DFT results

At the r²SCAN level, the 193Ir Mössbauer spectrum of Fe2IrSi (Immm) shows a QS(Ir) of -1.86 mm/s, an Ir-site Vzz of -11.0 ×10²¹ V/m² and an EFG asymmetry parameter η at the Ir site of 0.79. According to r2SCAN+SOC, Cs2MnSnTe4 (Fddd, #70) has a magnetic anisotropy constant K of 0.019 MJ/m³. According to r2SCAN+SOC, Bi3SbSe6 (P21/m, #11) (remark: The undoped crystal's own electrons and holes change the coefficient by 10 μV/K or more up to 10¹⁸ per cm³ at 600 K and up to 10¹⁹ at 900 K, and the second set's often at heavier doping and lower temperature too. Those values, of which some even have their sign reversed, hang on the gap, and on giving electrons and holes the same relaxation time. r2SCAN usually makes a gap too narrow. HSE06 gives these bands a gap of 0.86 eV) has a 300 K conductivity-to-relaxation-time ratio (undoped) of 9.9e-06 ×10¹⁸ per Ω m s. At the r²SCAN level, Ga2Ir2Li2TiZn (P-4m2, #115) shows an EFG asymmetry parameter η at the Ir site of 1, an absolute value of the nuclear quadrupole coupling constant of iridium of 55.9 MHz and a highest pure quadrupole resonance frequency of iridium of 32.2 MHz. According to HSE06+SOC, n-type carriers in beryllium hypophosphite (Be(H2PO2)2) (P41212, #92) has a Seebeck coefficient (1e+21 cm⁻³ doping, 300 K) of -105 uV/K. At the r2SCAN with HSE06 band edges level, substitutional Mn on the In site in In2O5Sr2 (C2/m, #12) (remark: further charges may be stable) shows a transition level ε(2+/+) measured from the VBM of 0.82 eV. According to r2SCAN+SOC, electrons in BaZnGe (P63/mmc) (remark: The undoped crystal's own electrons and holes change the coefficient by 10 μV/K or more up to 10²¹ per cm³ at 300 K, up to 10²¹ at 600 K and up to 10²¹ at 900 K, and the second set's often at heavier doping and lower temperature too. Those values hang on the overlap, and on giving electrons and holes the same relaxation time. r2SCAN can close a real gap. HSE06 gives these bands no gap) has a Seebeck coefficient (1e+19 cm⁻³ doping, 900 K) of -1 uV/K. At the r²SCAN level, Nb6PdPt (I4/mmm, #139) shows a Pt-site Vzz of -15.2 ×10²¹ V/m² and an EFG asymmetry parameter η at the Pt site of 0.00. According to r²SCAN, BaIn2La2 (P4/mbm, #127) has a Curie transition temperature of 19 K, a magnetic ordering temperature in the mean-field approximation of 22 K, a paramagnetic Curie–Weiss temperature of 22 K and a bandwidth of spin-wave excitations of 102 meV. At the r²SCAN level, gold-197 Mössbauer spectra of Al2AuCu6 (P-1, #2) shows a QS(Au) of 0.97 mm/s, an Au-site Vzz of 8.08 ×10²¹ V/m² and an EFG asymmetry parameter η at the Au site of 0.89. At the r²SCAN level, La3PdCu3 (Imm2) shows a Drude plasma frequency of 2.85 eV, a Fermi velocity vF (rms) of 3.21 ×10⁵ m/s, a product of resistivity and mean free path of 21.4 ×10⁻¹⁶ Ω m², a minimum unscreened plasma frequency of 1.82 eV, a maximum plasma frequency of 3.57 eV and a ρλ product along the best axis of 15.4 ×10⁻¹⁶ Ω m². At the r2SCAN with HSE06 band edges level, substitutional Mn on the Sn site in Cu2S3SeSnZn (P1, #1) (remark: further charges may be stable) shows a transition level ε(0/−) measured from the VBM of 0.70 eV and a transition level ε(0/−) measured down from the CBM of 0.46 eV.